When a neutral As atom on Sb's site in clean AlSb(110) (1.61 nm² cell) is calculated with r²SCAN+rVV10, the Bader charge of the As atom (in the top atomic layer) is -1.89 e, the Bader charge of the As atom (in the second atomic layer) is -2.06 e, the Bader charge of the As atom (in the third atomic layer) is -2.04 e, the Bader charge of the As atom (in the fourth atomic layer) is -2.04 e and the Bader charge of the As atom (in the sixth atomic layer) is -2.04 e. When arsenic incorporated on the selenium sublattice in ordered Mg$_{0.125}$Zn$_{0.875}$Se (F$\bar{4}$3m) (an ordered alloy, on the 16e site with 4 Zn neighbours at a mean 2.47 Å) is calculated with r²SCAN, the Bader charge of the As atom (defect charge +1) is -0.42 e, the Bader charge of the As atom (defect charge 0) is -0.67 e and the Bader charge of the As atom (defect charge -1) is -0.83 e. When interstitial As in zinc-blende GaP (F-43m) is calculated with r²SCAN (remark: the guest may have taken a host atom's site), the Bader charge of the As atom (defect charge 0) is -0.74 e and the Bader charge of the As atom (defect charge -1) is -0.76 e.